Calculated properties

1. gaseous TaF4(NHtBu), name: (tert-butylamido)tetrafluorotantalum: binary-encounter-Bethe (BEB) theory on Hartree-Fock orbitals with an ωB97M-V threshold (remark: not checked against measurements; Hartree-Fock's electronic state may differ from DFT's) total electron-impact ionization cross section at 12 eV 0.208 Å², total electron-impact ionization cross section at 15 eV 0.790 Å², total electron-impact ionization cross section at 20 eV 3.58 Å², total electron-impact ionization cross section at 30 eV 9.63 Å², total electron-impact ionization cross section at 50 eV 15.6 Å², total electron-impact ionization cross section at 70 eV 17.8 Å²
2. clean (110) surface of RuAl, Zn atom (in CH3Zn; bonded to C, and to 2 Ru of the surface) of reacted ZnMe2 (split into CH3Zn (on Ru) and CH3 (on Al and Ru)), coverage 1.00 per nm²: r²SCAN ΔSCF on r²SCAN+rVV10 geometries (remark: not checked against measurements; other products may be lower) core-level Zn 2p3/2 binding-energy shift (relative to Zn bonded to 2 C in gaseous ZnMe2, after adding the adsorbate-free surface's work function) -3.10 eV, initial-state part of the Zn 2p3/2 shift (relative to Zn bonded to 2 C in gaseous ZnMe2, after adding the adsorbate-free surface's work function) 0.41 eV, final-state (screening) part of the Zn 2p3/2 shift (relative to Zn bonded to 2 C in gaseous ZnMe2, after adding the adsorbate-free surface's work function) -3.51 eV